Crystal	System	Functional	Result
gaseous Ti(OMe)3(OSiMe3)⁻	doublet, anion of: trimethoxo(trimethylsiloxo)titanium	ωB97X-D3(BJ)	Hirshfeld charge on the Ti atom 0.50 e; least positive Hirshfeld charge on one methoxo ligand -0.36 e; most positive Hirshfeld charge on one methoxo ligand -0.35 e; Hirshfeld charge on the trimethylsiloxo ligand -0.44 e; Hirshfeld spin population on the Ti atom 0.89; lowest Hirshfeld spin population on one methoxo ligand 0.02
gaseous TiH(vinyl)3⁺	doublet, rearranged, cation of: hydridotrivinyltitanium	ωB97X-D3(BJ)	Hirshfeld charge on the Ti atom 0.51 e; Hirshfeld spin population on the Ti atom 0.79
gaseous TiCl3(dmae)⁺	doublet, rearranged, cation of: trichloro(2-dimethylaminoethoxo)titanium	ωB97X-D3(BJ)	Hirshfeld charge on the Ti atom 0.49 e; least positive Hirshfeld charge on one Cl atom -0.13 e; most positive Hirshfeld charge on one Cl atom -0.08 e; Hirshfeld spin population on the Ti atom 0.00; Hirshfeld spin population on each Cl atom 0.00